K2NiF4-type Cs2AgF4 [I4/mmm], (001) face, 7.4 Å thick / PET-MAD-S 1.6 (machine-learned potential) / surface energy: 0.1 J/m²
Al4In7GaN12 [P3m1], neutral Al vacancy (site 1 of 2), 24-atom cell, from the pure elements / DFT (LDA) (remark: doubtful: it includes the strain energy of another functional's geometry) / formation energy: 8.5 eV
CrCl3, sheet / WC / magnetic moment: 0.8 μB per atom
rhombohedral BiSbSTe2 [R3m], chlorine substituting for sulfur (Cl(S)), 1 in every 7 substituted / PBE+D3(BJ) / lattice constant a: 4.251 Å / lattice constant c: 28.64 Å / mean distance from the doped site to its 6 nearest neighbours: 3.082 Å / change in volume per atom: 1.000 %
rock-salt zirconium nitride, lead substituting for zirconium (Pb(Zr)), 1 in every 16 substituted / DFT-PBE (remark: doubtful: the k-mesh, or the interpolation on it, may be too coarse) / density of states within about 0.4 eV of the Fermi level: 0.310 states/eV per atom
Ta3Mo2C5 [C2/m], Nb substituting for Ta (site 1 of 2), 1 in 9 / DFT-PBE (remark: doubtful: it includes the strain energy of another functional's geometry) / substitution energy: 0.0 eV
B1 scandium nitride, (001) face, 8.9 Å thick / PW91 (remark: doubtful: the gap is so narrow that the bands may be crossed or inverted) / calculated smallest direct gap: 0.044 eV; vs measured: bulk ScN (rock-salt, Fm-3m): smallest direct gap = 2.1 eV
trigonal InSc2N3 [P3m1] / DFT (LDA) / calculated smallest direct gap: 1.858 eV
trigonal W3MoSe4Te4 [P3m1], neutral tungsten vacancy (V(W)) (next to 6 Se), calculated in a cell of 36 atoms / DFT (r2SCAN) (remark: doubtful: the moment doesn't fit the electron count, so bands are partly filled on this k-mesh) / net spin moment of the cell: 0.884 μB / largest spin moment on one atom: 0.081 μB
trigonal W2S3Se [P3m1], neutral tungsten vacancy (V(W)) (next to 3 S and 3 Se), calculated in a cell of 24 atoms / B3LYP (remark: doubtful: the moment doesn't fit the electron count, so bands are partly filled on this k-mesh) / net spin moment of the cell: 1.5 μB / largest spin moment on one atom: 0.142 μB
orthorhombic Zr2GaBi [Amm2], (010) face, 3.9 Å thick / DFT-PBEsol / density of states within about 0.2 eV of the Fermi level: 1.311 states/eV per atom
trigonal WMoS3Te [P3m1], bismuth substituting for tellurium (Bi(Te)), 1 in every 4 substituted / PBE+D3(BJ) / lattice constant a: 3.218 Å / lattice constant c: 12.62 Å / mean distance from the doped site to its 3 nearest neighbours: 2.903 Å / change in volume per atom: 0.037 %
cubic Na4TaNb3O12 [Im-3m] / HSE06@PBE / calculated band gap: 3.7 eV
cubic LiAg7 [Fm-3m], gold substituting for silver (Au(Ag)) (next to 12 Ag), 1 in every 28 substituted / DFT (LDA) / lattice constant a: 7.962 Å / mean distance from the doped site to its 12 nearest neighbours: 2.821 Å / change in volume per atom: 0.162 %
hcp technetium [P6_3/mmc], (10-10) face, 4.7 Å thick / DFT-PBEsol / density of states within about 0.2 eV of the Fermi level: 1.164 states/eV per atom
trigonal PdNi2 [P-3m1], (10-10) face, 11.4 Å thick / DFT-PBE (remark: doubtful) / surface energy: 1.7 J/m²
tetragonal TaTiC2 [P4/mmm] / AM05 (remark: doubtful: it includes the strain energy of another functional's geometry) / formation energy: -0.9 eV per atom
orthorhombic CoAuGe2 [Pmn2_1] / DFT-PBE / density of states within about 0.2 eV of the Fermi level: 0.429 states/eV per atom
monoclinic Sb2STe2 [C2/m] / PBE+D3(BJ) / formation energy: -0.2 eV per atom
hexagonal Ti3Pb [P6_3/mmc] / DFT (LDA) (remark: doubtful: it includes the strain energy of another functional's geometry) / formation energy: -0.1 eV per atom
CaPd2As2, slab cut parallel to the (100) plane, thickness ≈ 9 Å, indices referred to the ordered cell, Sb substituted for the outermost As / DFT-PBEsol / mean distance to the nearest neighbour: 2.604 Å / height between the outermost atoms: 7.665 Å / distance from a replaced site to the nearest atom of the rest of the film: 2.560 Å
orthorhombic Ti2Ni2SnSi [Pmn2_1] / DFT-PBEsol / density of states within about 0.4 eV of the Fermi level: 0.629 states/eV per atom
trigonal InGa2P3 [P3m1], tin substituting for gallium (Sn(Ga)) (site 1 of 2), 1 in every 8 substituted / DFT-PBEsol (remark: doubtful) / substitution energy: 1.4 eV
orthorhombic WMoSe4 [Pmmn], 2D sheet, 1 ML / hybrid DFT (HSE06) / ionization energy: 5.6 eV